[r2SCAN+rVV10//rev-vdW-DF2] reaction Cu(acac)2(g) + O3(g) → Cu(s) + Hacac(g) + CH3C(O)CHO(g) + CH2CO(g) + O2(g), Hacac: acetylacetone (enol), acac: acetylacetonate (remark: this method missed its lab check, putting depositions too far uphill): reaction energy (electronic) = -1.45 eV, ΔG_rxn (200 °C, each gas at 1 bar) = -3.30 eV, ΔG_rxn (300 °C, each gas at 1 bar) = -3.65 eV, ΔG_rxn (400 °C, each gas at 1 bar) = -4.00 eV
[r2SCAN meta-GGA] a-InGaZnO (In:Ga:Zn = 10:1:1), In atom (bonded to 5 O; 2.85 Å from the defect) at interstitial H (charge -1; as H on metal; nearest metals Zn at 1.8 Å, In at 1.9 Å, In at 2.9 Å, In at 3.3 Å and In at 3.4 Å) (remark: not checked against measurements; a learned potential made the glass; the structure isn't a minimum in HSE06; usually not the lowest form at this charge; without the cell's charged background, about 0.2 eV higher per unit of positive charge; with the core hole its sign may differ): initial-state chemical shift of the In 1s binding energy from its mean in the defect-free film = 0.03 eV, In 1s BE shift (initial state only, same atom, defective minus pristine) = 0.06 eV
[RPBE//r2SCAN+rVV10] initially bare Ir(100), after adsorbing 0.9 S per nm², removal of one surface atom as Ir(g), 1.18 nm² cell (remark: not checked against measurements; an upper bound): lowest removal energy found among the sites, with any ligands supplied by the surface = 7.05 eV
[RPBE//r2SCAN+rVV10] OH-terminated α-cristobalite SiO2(101), 4.9 single SiOH/nm², reaction O-V(NMe2)3* → O-V(NMe2)(NMeCH2)* + HNMe2 (hydrogen transfer between ligands; following O-H* + V(NMe2)4 → O-V(NMe2)3* + HNMe2; the grafted V is bonded to one O of the surface), 1.63 nm² supercell (remark: not checked against measurements; the reference surface isn't in its lowest form): activation barrier from the start of the path = 1.77 eV, backward barrier from the adsorbed products = 0.76 eV, effective energy barrier including the desorption step (largest climb from any state to any later state) = 1.77 eV
[HSE06 hybrid DFT] N on O's site in amorphous Ga-Zn oxide (Ga:Zn = 5:1), Fermi level at the conduction band minimum, against ½N2 and ½O2 (remark: a learned potential made the glass; not checked against measurements, and a related check on crystals missed): site-to-site standard deviation of the formation energy in charge state +1 = 0.47 eV, site-to-site standard deviation of the formation energy in charge state -1 = 0.22 eV
[r2SCAN ΔSCF on r2SCAN+rVV10 geometries] pristine ruthenium (0001) substrate, C atom (in C14H18Ru; bonded to H, 2 C and Ru; one of 4 alike) of reacted Ru(EtCp)2 (rearranged), surface concentration Γ = 0.99 nm⁻² (remark: not checked against measurements; other products may be lower): core-level C 1s binding-energy shift (relative to C bonded to H, 2 C and Ru in gaseous Ru(EtCp)2, a mean over 8 such atoms, after adding the adsorbate-free surface's work function) = -0.30 eV, initial-state part of the C 1s shift (relative to C bonded to H, 2 C and Ru in gaseous Ru(EtCp)2, a mean over 8 such atoms, after adding the adsorbate-free surface's work function) = 1.82 eV, final-state (screening) part of the C 1s shift (relative to C bonded to H, 2 C and Ru in gaseous Ru(EtCp)2, a mean over 8 such atoms, after adding the adsorbate-free surface's work function) = -2.12 eV
[r2SCAN+rVV10] tetragonal (P42/nmc) ZrO2 with Al on 12.5% of the cation sites and compensating vacancies on 3.12% of the O sites, clamped to the polar phase's (111) plane at +2% biaxial strain, in its own lowest orientation, one quasi-random Zr28Al4O62 cell (remark: the tetragonal cell is distorted, and is tetragonal only on average): V/N_cation = 33.93 Å3, σin-plane, mean (+ tensile, − compressive) = 5.4 GPa
[HSE06-D3(BJ)//r2SCAN+rVV10 with a ωB97M-V cluster correction] (111)-oriented germanium in which every top surface atom carries one H atom, etch step (*Ge)3GeH + H(g) → (*Ge)2GeH2 + *Ge• (H• breaking the Ge-Ge back bond), cell area 1.25 nm² (remark: not checked against measurements): reaction energy from separated reactants to product = -0.83 eV
[LAK on r2SCAN geometries] amorphous In2O3, In atom (bonded to 6 O; 3.62 Å from the defect) at two interstitial H from a split H2 (charge 0; as one H on metal and a hydroxyl; the metals nearest to either H are In at 1.9 Å, In at 2.1 Å, In at 2.6 Å, In at 2.6 Å and In at 3.1 Å) (remark: such values missed their lab check, which had only other elements; a learned potential made the glass; includes a lasting rearrangement of the glass): ¹¹⁵In NQCC (C_Q) = -109 MHz
[harmonic transition-state theory on rev-vdW-DF2] reaction Hf(NH2)Cp2Cl2* → Hf(NH2)Cp2Cl* + Cl* on Hf/N-terminated HfN(100) (remark: this method missed its lab check on barriers; an adsorbate's ring lies on the surface, and has nearly left its metal): log10 k_fwd (s⁻¹) at 200 °C = 7.5, log10 k_fwd (s⁻¹) at 300 °C = 8.4, log10 k_fwd (s⁻¹) at 400 °C = 9.0
[r2SCAN with semicore states] In-Zn-O in the amorphous phase (In:Zn at. ratio 1:3), In atom (bonded to 6 O at 2.09 to 2.37 Å), quenched structure 6, no defects (remark: such values missed their lab check, which had only other elements; a learned potential made the glass; the sign means little, as η is near 1): ¹¹⁵In NQCC (C_Q) = 255 MHz
[r2SCAN meta-GGA] cubic Y2O3 [Ia-3], Zr on Y's site next to a vacancy of O, charge -1, on the Y site with 6 O at 2.25 to 2.33 Å (remark: the ground state's spin is unsure; the vacancy's electrons may be shared out unevenly): Bader partial charge q on one oxygen atom lying 2.2 Å from the defect center = -1.48 e, Bader partial charge q on one oxygen atom lying 2.3 Å from the defect center = -1.48 e, Bader partial charge q on one oxygen atom lying 2.5 Å from the defect center = -1.46 e, Bader partial charge q on one oxygen atom lying 2.6 Å from the defect center = -1.45 e, Bader partial charge q on one yttrium atom lying 2.8 Å from the defect center = 1.79 e, Bader partial charge q on one yttrium atom lying 2.9 Å from the defect center = 2.05 e
[r2SCAN-D4//ωB97X-D3(BJ)] gas-phase electron-impact dissociative ionization of TiCl3(hmds) to TiCl3⁺ + hmds, with 2 electrons outgoing, hmds: bis(trimethylsilyl)amido (remark: not checked against measurements): thermodynamic threshold (T = 0 K) = 12.45 eV
[rev-vdW-DF2] amorphous InGaZnO4 surface carrying 6.9 × 10¹⁴ OH/cm², band of the C-H stretch of CH bonded to two C and O (one mode per cell) at the reacting site before the step O-AlMe(OiPr)* + H2O → O-Al(OH)(OiPr)* + CH4 (earlier: AlMe2(OiPr) monomer binds at O-H and loses Me as CH4), 1.2 nm² surface cell (remark: such values missed their lab check in r2SCAN+rVV10; one small patch, and a learned potential made the glass): harmonic frequency = 2921 cm-1
[r2SCAN meta-GGA] wurtzite zinc(II) oxide [#186], P-for-O substitution (PO), net spin moment: 0 μB for charge +3, 1 μB for charge +2, metastable defect configuration for charge +3 (remark: the same atoms are lower as another defect; it has rearranged away from the named sites; one charge is never the lowest (negative U); one vibration describes it poorly; such values missed their lab check): effective phonon energy at charge +3, +3/+2 configuration coordinate = 41 meV, effective phonon energy at charge +2, +3/+2 configuration coordinate = 27 meV
[r2SCAN on HSE06 geometries] monoclinic HfO2 [P21/c], Lu on Hf's site next to Y on Hf's site, charge -1, spin 1/2, about C1 symmetry, nucleus: Lu with 7 O at 2.16 to 2.29 Å, part of the defect, 2.24 Å from the atom with the most spin (remark: this charge is never the stable one): N↑ − N↓ in the atom's Voronoi cell = 0.009 electrons